Calculated properties

compound & symmetry & method & remark & ω$_{max}$(Γ) [cm-1] \\
\hline
CaFeGe$_2$O$_6$ & C2/c, No. 15 & r2SCAN+U & without LO-TO splitting & 837 \\
InTe$_2$Se & P2$_1$/m, No. 11 & r2SCAN+rVV10 & without LO-TO splitting & 207 \\
KV(SO4)2 & C2/m & r2SCAN+U & without LO-TO splitting & 1292 \\
NiCrTeO6 & P-31c & r2SCAN+U & has imaginary modes; without LO-TO splitting & 704 \\
Ba$_2$PdS$_3$ & Immm, No. 71 & r2SCAN+rVV10 & has imaginary modes; without LO-TO splitting & 296 \\
Na5Gd4Si4O16F & I-4 & DFT-r2SCAN & without LO-TO splitting & 967 \\
ZnGa$_2$Te$_3$Se & P1, No. 1 & r2SCAN+rVV10 & without LO-TO splitting & 231 \\
InSbS & C2/m & r2SCAN+rVV10 & without LO-TO splitting & 280 \\